Simulation summary

Calculations on the etch step (*O)3SiF + HCl(g) + H2O(g) → (*O)2SiClF + *OH + H2O(g) (HCl breaking the Si-O back bond, with H2O as the proton's relay) on α-cristobalite SiO2(101) with 4.9 single silanols per nm² (1.63 nm² cell) with r2SCAN+rVV10 (remark: this method missed its lab check on barriers) yield a transition-state energy (relative to the separated reactants) of 0.46 eV and a reverse barrier (from the adsorbed products) of 0.27 eV.
With rev-vdW-DF2//r2SCAN+rVV10, we obtain for the reaction WF6 → WF5* + F* (dissociative adsorption) on clean (110) surface of Mo (lateral cell area of 1.12 nm²) (remark: not checked against measurements) a reaction energy (from the separated reactants to the product, at the best site found) of -3.15 eV.
With DFT-r2SCAN, we obtain for the point defect Al_i in vanadium trialuminide in I4/mmm (D0₂₂ phase) (remark: this method missed its lab check on diffusion in compounds; uses lower magnetic states in which it wasn't relaxed) a migration barrier (in the basal plane) of 0.89 eV and an activation energy of diffusion, formation plus migration (in the basal plane, stoichiometric crystal at 300 °C) of 6.02 eV.
Calculations on the gas-phase reaction Ta(NtBu)(NEtMe)3 → Ta(NtBu)(NHMe)(NEtMe)2 + C2H4 with r2SCAN-D4//PBE0-D3(BJ) (remark: not checked against measurements) yield a reaction enthalpy at 298 K of 86.4 kJ/mol.
Calculations on the reaction C2H5* → H* + C2H4(g) (β-hydride elimination; the group's β H atom goes to a surface Ge atom that is two bonds from its site) at the two atoms of one dimer (Ge-C2H5 and Ge-H) on otherwise clean Si(001)-(2×1) with a Ge top layer (lateral cell area of 2.36 nm²) with HSE06-D3(BJ)//r2SCAN+rVV10 (remark: not checked against measurements; a state with two lone dangling bonds may have a lower, spin-polarized form) yield a reaction energy (to the adsorbed products, before desorption) of 1.43 eV.
Calculations on the gas-phase ion-pair formation e⁻ + OEt → C2H5⁺ + O⁻ + e⁻ (parent molecule: ethoxyl radical) with ωB97M-V//ωB97X-D3(BJ) (remark: not checked against measurements; a structure keeps a stray imaginary mode) yield a thermochemical threshold energy at 0 K of 10.55 eV.
Calculations on the CH3C(O)OOH + Si(SiH3)2(OSiH3)2 reaction yielding CH3COOH + Si(SiH3)(OSiH3)3 in water (undissociated solutes at 1 mol L⁻¹ in pure water, no explicit solvent molecules) with r2SCAN-D4/SMD//B3LYP-D4 (remark: checked against only a few measurements) yield a Gibbs energy of reaction at 25 °C of -531.4 kJ/mol.
Calculations on a 5-layer stack of BN in Ab Ba Cb Ba Ab stacking (site letters run upward through the stack, cations lowercase and anions uppercase) with rev-vdW-DF2 (remark: not checked against measurements) yield a mean electrostatic potential at layer 2's atoms minus layer 1's (from the bottom) of 24.2 mV, a mean electrostatic potential at layer 3's atoms minus layer 2's (from the bottom) of -132.9 mV, a mean electrostatic potential at layer 4's atoms minus layer 3's (from the bottom) of 132.9 mV and a mean electrostatic potential at layer 5's atoms minus layer 4's (from the bottom) of -24.2 mV.
Calculations on the combined attack of HF(aq) and H3O⁺(aq) that cleaves the Si–N bond in silicon nitride modeled as the cluster Si(NH2)3-NHSi(OH)3 (3 extra explicit H2O, [preassociated etchant] = 1 M, associative mechanism) with ωB97M-V/C-PCM//B3LYP-D4 (remark: this method missed its lab check; probably overstates the barrier, as another protonated group would leave first; another path, with a much lower barrier, may be taken instead; ωB97M-V's Si-N barriers are far below those from measured etch rates) yield a Gibbs energy barrier at 25 °C (largest rise from the reactants or any minimum reached first) of 93.0 kJ/mol and a log10 of the Eyring rate per bond in s⁻¹ (25 °C, 1 mol/L of preassociated etchant) of -3.5.
With PBE0-D3(BJ), we obtain for gaseous Co(dmae)3 (dmae: 2-dimethylaminoethoxo) (remark: a ground state's spin is unsure) a dipole moment of 1.81 D, a HOMO energy of -5.55 eV, a calculated HOMO-LUMO gap of 3.90 eV, a zero-point energy of 1146.6 kJ/mol, a standard entropy at 298 K of 650 J/(mol K) and a harmonic wavenumber of the strongest infrared band of 3031 cm-1.
Calculations on the SiH3⁺ + NH2⁻ channel in the electron-impact ion-pair dissociation of gas-phase SiH3(NH2) with CCSD(T)//ωB97X-D3(BJ) (remark: not checked against measurements) yield a thermochemical threshold energy at 0 K of 11.71 eV.
With r2SCAN+rVV10, we obtain for the reaction [C5H7O2]* + HfCp(NMe2)3 → NMe2* + [C5H7O2]Hf(C5H5)(NMe2)2* (HfCp(NMe2)3 = (cyclopentadienyl)tris(dimethylamido)hafnium) at a full inhibitor layer of acetylacetone (enol) (bound by Hacac + OH* → C5H7O2* + H2O; 3.3 per nm²) on amorphous HfO2 with 6.7 OH per nm² (1.19 nm² cell) (remark: not checked against measurements; a higher saddle may lie on the way; from a constrained structure, not a true saddle; one patch of a glass that a learned potential made) a transition-state energy (relative to the separated reactants) of 1.45 eV and an activation barrier (from the adsorbed state) of 2.18 eV.